First-principles data

| formula | space group | system | functional | remark | result |
|---|---|---|---|---|---|
| ordered Cd0.5Zn0.5Sn3O4 | Pm | neutral Sn vacancy defect (Vac_Sn) (site 6 of 6), 32-atom cell | HSE06+D3(BJ) | - | density of states within about 0.4 eV of the Fermi level 0.105 states/eV per atom |
| BaCoGa6 | P4/mmm | Ni substitutional on Co (Ni_Co), 1 in 4 | PBEsol | - | density of states within about 0.4 eV of the Fermi level 0.451 states/eV per atom |
| CuInGa4O8 | F-43m | neutral Ga vacancy defect (Vac_Ga), 28-atom cell | r²SCAN | - | density of states within about 0.4 eV of the Fermi level 0.163 states/eV per atom; spin polarisation near the Fermi level -85.51 %; net spin moment of the cell 3 μB; largest spin moment on one atom 0.793 μB |
| PtNiCu2 | P4/mmm | neutral Ni vacancy defect (Vac_Ni), 32-atom cell | optPBE-vdW | - | density of states within about 0.4 eV of the Fermi level 1.240 states/eV per atom; net spin moment of the cell 0.000 μB; largest spin moment on one atom 0.000 μB |
| MgHfAs | Fmmm | - | r²SCAN | - | density of states within about 0.4 eV of the Fermi level 0.383 states/eV per atom; shear modulus (Hill average) 49.82 GPa; Young's modulus (Hill average) 125.4 GPa; Poisson's ratio (Hill average) 0.259; longitudinal speed of sound in a polycrystal 4.467 km/s; transverse speed of sound in a polycrystal 2.549 km/s |
| Au3In4Sb2 | P3m1 | Zn substitutional on Au (Zn_Au) (next to 7 In and 1 Sb), 1 in 12 | HISS | - | density of states within about 0.4 eV of the Fermi level 0.270 states/eV per atom |
| Y3InN2 | P63/mmc | neutral interstitial Y (Y_i), 36-atom cell | HSE06 | - | density of states within about 0.4 eV of the Fermi level 0.235 states/eV per atom |
| Mo3VSe8 | P-6m2 | - | rVV10 | - | density of states within about 0.4 eV of the Fermi level 0.175 states/eV per atom; spin polarisation near the Fermi level -25.32 %; largest spin moment on one atom 0.924 μB |
| Nb3Mo13 | Amm2 | Re substitutional on Mo (Re_Mo) (site 6 of 7), 1 in 26 | PBEsol | - | density of states within about 0.4 eV of the Fermi level 0.569 states/eV per atom |
| ordered NbNiGe0.5Si0.5 | P4mm | - | rev-vdW-DF2 | - | density of states within about 0.4 eV of the Fermi level 0.702 states/eV per atom |
| CaRh6Ge3Sb | P-6m2 | neutral B interstitial, 33-atom cell | mBEEF | - | density of states within about 0.4 eV of the Fermi level 0.374 states/eV per atom |
| Pd2Ge | I4/mmm | - | mBEEF | - | density of states within about 0.4 eV of the Fermi level 0.341 states/eV per atom |
| Ti8CuNi2Pt | I4/mmm | - | BEEF-vdW | - | density of states within about 0.4 eV of the Fermi level 0.871 states/eV per atom; energy of mixing from Ti4NiPt and Ti4CuNi in the P4/mmm structure -4.807 meV/atom |
| Ag7Cu | P4/mmm | neutral B interstitial, 32-atom cell | PBEsol | - | density of states within about 0.4 eV of the Fermi level 0.275 states/eV per atom |
| TiWPt2Si4 | P2/m | - | HSE06 | - | density of states within about 0.4 eV of the Fermi level 0.295 states/eV per atom |
| NbMo5PtAg | Pmm2 | Au substitutional on Ag (Au_Ag), 1 in 4 | HSE06 | - | density of states within about 0.4 eV of the Fermi level 0.756 states/eV per atom |
| LaPd4Se2 | P42/mnm | - | optB88-vdW | - | density of states within about 0.4 eV of the Fermi level 0.524 states/eV per atom |
| IrGe4 | P3121 | - | r²SCAN | - | density of states within about 0.4 eV of the Fermi level 0.213 states/eV per atom |
| Mn2Ni3Si | P63/mmc | - | PBEsol | - | density of states within about 0.4 eV of the Fermi level 0.712 states/eV per atom; spin polarisation near the Fermi level -24.27 %; largest spin moment on one atom 3.456 μB |
| Hf6PtBi | Pm-3 | - | revTPSS | - | density of states within about 0.4 eV of the Fermi level 0.875 states/eV per atom |
| ordered Ti2GaSn1.5Ge1.5 | Cm | - | OFR2 | - | density of states within about 0.4 eV of the Fermi level 0.411 states/eV per atom |
| Ta2Pd9Ni | P4/mmm | neutral Ni vacancy, 48-atom cell | r²SCAN | - | density of states within about 0.4 eV of the Fermi level 0.331 states/eV per atom; spin polarisation near the Fermi level -25.90 %; largest spin moment on one atom 1.300 μB |
| HfZr3P3O | Immm | - | PBEsol | - | density of states within about 0.4 eV of the Fermi level 0.498 states/eV per atom |
| NiAu3 | P4/mmm | - | HSE03 | doubtful: the average over energy may be far from the value at the Fermi level itself, and can even change the other way | density of states within about 0.4 eV of the Fermi level 0.519 states/eV per atom |
| CoAu2CuSn4 | P2/m | Pt substitutional on Cu (Pt_Cu), 1 in 4 | HISS | - | density of states within about 0.4 eV of the Fermi level 0.308 states/eV per atom |
| Ti5TaSb2 | P-4m2 | neutral Ta-on-Ti antisite defect (Ta_Ti) (site 1 of 2), 32-atom cell | PBEsol | - | density of states within about 0.4 eV of the Fermi level 1.334 states/eV per atom |
| HfTiGe | P31m | Zr substitutional on Hf (Zr_Hf), 1 in 9 | HSE06 | - | density of states within about 0.4 eV of the Fermi level 0.421 states/eV per atom |
| NbSi7C8 | P-4m2 | Ge substituting for Si (site 3 of 3), 1 in 14 | HSE06 | - | density of states within about 0.4 eV of the Fermi level 0.215 states/eV per atom |
| Ba2PtInO6 | Fm-3m | - | LDA | - | density of states within about 0.4 eV of the Fermi level 0.561 states/eV per atom |
| cubic zirconium carbide | - | Cd substitutional on Zr (Cd_Zr), 1 in 16 | r²SCAN | - | density of states within about 0.4 eV of the Fermi level 0.228 states/eV per atom |
| Cu2ZnPbTe4 | Fmm2 | - | PBEsol | - | density of states within about 0.4 eV of the Fermi level 0.385 states/eV per atom |
| Pt4BiSb3Se4 | Cm | - | BEEF-vdW | doubtful: the average over energy may be far from the value at the Fermi level itself, and can even change the other way | density of states within about 0.4 eV of the Fermi level 0.435 states/eV per atom |